{"formula": "initially bare diamond(100), with symmetric dimers (2×1), after adsorbing 4.0 HF per nm²", "case": "removal of one surface atom as CF(g), surface unit cell of 1.01 nm²", "xc": "HSE06//r2SCAN+rVV10", "remark": "not checked against measurements; an upper bound; r2SCAN+rVV10's magnetism here may be an artefact", "E_removal (easiest site found, any ligands from the surface) [eV]": 8.77}
{"formula": "N substituting for O near the a-HfO2/a-SiO2 interface", "case": "a-HfO2 side, 1.3 Å from interface 1, site with 3 Hf nearest neighbors", "xc": "TASK", "remark": "one site in one model; includes a wider rearrangement of the stack; not converged with the cell's size; the same calculation in HSE06 missed its lab check", "effective correlation energy U_eff at charge state +1 [eV]": -0.91, "effective correlation energy U_eff at charge state 0 [eV]": 0.27}
{"formula": "clean Ta(110) surface", "case": "Cl atom (in Cl3Ta; bonded to Ta, and to 3 Ta of the surface; one of 2 alike) of reacted TaCl5 (split into Cl3Ta (on Ta) and 2 × Cl (on Ta)), surface concentration Γ = 0.81 nm⁻²", "xc": "r2SCAN+rVV10", "remark": "other products may be lower", "bonded Cl–Ta distance [Å]": 2.52, "minimum adsorbate–substrate bond length d(Cl–Ta) [Å]": 2.60, "longest Cl–Ta bond length to the surface [Å]": 2.82, "vertical offset Δz from the highest non-H atom of the pre-adsorption surface [Å]": 2.1}
{"formula": "MgZn7Se8", "sg": "F-43m", "case": "Cr on Zn's site, an ordered alloy, on the 4b site with 4 Se neighbours at a mean 2.47 Å", "xc": "r2SCAN with HSE06 band edges", "remark": "a charge may not be stable; this method missed its lab check", "highest stable defect charge state [e]": 2}
{"formula": "Mo(C6H6)2 (g) + 6 NH3 (g) = Mo (s) + 6 HCN (g) + 6 CH4 (g)", "xc": "r2SCAN+rVV10//rev-vdW-DF2", "remark": "this method missed its lab check, putting depositions too far uphill", "electronic energy change of the reaction, ΔE [eV]": 5.52, "reaction free energy at 200 °C with each gas at 1 bar [eV]": 0.82, "reaction free energy at 300 °C with each gas at 1 bar [eV]": -0.02, "reaction free energy at 400 °C with each gas at 1 bar [eV]": -0.84}
{"formula": "α-cristobalite SiO2(101) with 4.9 single silanols per nm²", "case": "reaction O-Ni(dmap)* + H2O → O-Ni(OH)* + Hdmap (co-reactant's ligand exchange; following O-H* + Ni(dmap)2 → O-Ni(dmap)* + Hdmap; the grafted Ni is bonded to one O of the surface; dmap = 1-dimethylamino-2-propoxo), 1.63 nm² cell", "xc": "transition-state theory on r2SCAN+rVV10", "remark": "this method missed its lab check on barriers; a higher saddle may lie on the way; the products lie above the transition state; the reference surface isn't in its lowest form; the reference surface relaxed to a lower form", "log10 of the gas-surface reaction rate in s⁻¹ per free site at a reactant gas pressure of 1 Torr and 300 °C": 4.5, "log10 of the gas-surface reaction rate in s⁻¹ per free site at a reactant gas pressure of 1 Torr and 400 °C": 4.1, "base-10 logarithm of the rate constant (s⁻¹) at 100 °C, with the adsorbed state as the initial state": 6.8, "base-10 logarithm of the rate constant (s⁻¹) at 200 °C, with the adsorbed state as the initial state": 8.0, "base-10 logarithm of the rate constant (s⁻¹) at 300 °C, with the adsorbed state as the initial state": 8.8, "base-10 logarithm of the rate constant (s⁻¹) at 400 °C, with the adsorbed state as the initial state": 9.4}
{"formula": "pristine (110) facet of InP", "case": "reaction InCl(g) → InCl* (adsorption of a growth species), 1.47 nm² surface cell", "xc": "RPBE//r2SCAN+rVV10", "remark": "not checked against measurements", "binding energy of the adsorbate (negative if bound) [eV]": -0.62}
{"formula": "(01-12) InF3 surface", "case": "ligand transfer F* + AlCl(CH3)2 → CH3* + AlFCl(CH3), which hands CH3 to a top In atom (originally bonded to 6 F), surface unit cell of 1.17 nm²", "xc": "RPBE//r2SCAN+rVV10", "remark": "not checked against measurements", "energy of the most stable bound configuration located relative to reactants at infinite separation [eV]": -1.71, "reaction energy from the most stable bound state found to the separated products [eV]": 1.24}
{"formula": "amorphous In-Ga-Zn oxide (In:Ga:Zn = 1:3:2)", "case": "O atom (bonded to 1 In, 2 Ga and 1 Zn; 3.54 Å from the defect) at interstitial H (charge +1; as a hydroxyl; nearest metals Ga at 2.4 Å, Ga at 2.5 Å, Ga at 2.5 Å, Zn at 2.6 Å and In at 3.1 Å)", "xc": "r²SCAN", "remark": "not checked against measurements; a learned potential made the glass; without the cell's charged background, about 0.2 eV higher per unit of positive charge; with the core hole its sign may differ", "O 1s binding energy shift in the initial-state approximation, relative to the O mean in the pristine film [eV]": -0.12, "initial-state O 1s core-level binding energy shift relative to the same atom in the defect-free structure [eV]": 0.33}
{"formula": "In2O3:P (Ia-3, [P] = 9.5×10²⁰ cm⁻³, 3.12% of In sites)", "case": "neutral dopants periodically arranged on sites of symmetry 2 with 6-fold oxygen coordination, undoped lattice constants from r2SCAN, SOC omitted", "xc": "LAK on r2SCAN geometries", "remark": "not checked against measurements", "Fermi level relative to the conduction band minimum of the undoped host at the same electron concentration with a jellium background [eV]": 1.660}
{"formula": "wurtzite-type Zn0.67Mg0.33O containing Ce at 4.17% of cation sites and charge-balancing cation vacancies at 4.17% of cation sites", "case": "unstressed, one Zn28Mg16Ce2O48 SQS, uniform polarity inversion across the flat-layer hexagonal state", "xc": "r2SCAN+rVV10", "mean anion–cation relative displacement [Å]": 1.031, "Z* of an anion averaged over its travel [e]": -2.01}
{"formula": "InAl3As4", "sg": "P-43m", "case": "interstitial Ta, an ordered alloy", "xc": "r²SCAN", "remark": "the spin is unsure; a lower state may be missing", "unpaired-spin count for q = +2": 3, "unpaired-spin count for q = +1": 2, "unpaired-spin count for q = 0": 1, "unpaired-spin count for q = -1": 0.0, "local magnetic moment on the Ta atom in charge state +2, within its PAW sphere [Bohr magnetons]": 1.54, "local magnetic moment on the Ta atom in charge state +1, within its PAW sphere [Bohr magnetons]": 1.03}
{"formula": "monoclinic HfO2", "sg": "P21/c", "case": "La on Hf's site next to Zr on Hf's site, charge +2, spin 3/2, about C1 symmetry, nucleus: O with 3 Hf at 2.13 to 2.28 Å and 1 O at 2.37 Å, with the most spin", "xc": "DD-PBE0 on HSE06 geometries", "¹⁷O A_iso [MHz]": -14.1, "anisotropic ¹⁷O hyperfine coupling constant b (A∥ = a + 2b) [MHz]": -39.5, "e²qQ/h for ¹⁷O [MHz]": -13.8, "atomic spin population (Voronoi partitioning) [electrons]": 0.790}
{"formula": "NiCl2* dissociation into NiCl* and Cl* on Si-terminated NiSi2(111) with 7.8 preadsorbed H atoms per nm²", "case": "1.15 nm² surface supercell", "xc": "RPBE//rev-vdW-DF2", "remark": "the layer rearranges into a higher form than its reference, and a lower one may exist", "transition-state energy relative to the gas-phase reactant [eV]": -0.93, "transition-state destabilisation relative to the clean surface, both energies referenced to the gas (positive = less stable) [eV]": 1.25}
{"formula": "Si vacancy with added 2 H near the interface of nitrided SiO2 on 4H-SiC(11-20)", "case": "distance 2.2 Å from interface 1 into 4H-SiC", "xc": "TASK", "remark": "one site in one model; the defect moves or rebonds away from this site; includes a wider rearrangement of the stack; a broken-symmetry spin state; the same calculation in HSE06 missed its lab check", "E(+2/0) − EV in terms of the 4H-SiC valence band edge [eV]": 0.04}
{"formula": "HfZrO4", "sg": "Pc", "case": "Ta on Hf's site, net spin 0 μB at charge +1 and 1 μB at charge 0", "xc": "r²SCAN", "remark": "the host also self-traps holes; such values missed their lab check", "emission FWHM at 0 K for hole capture in charge state 0 [eV]": 0.52}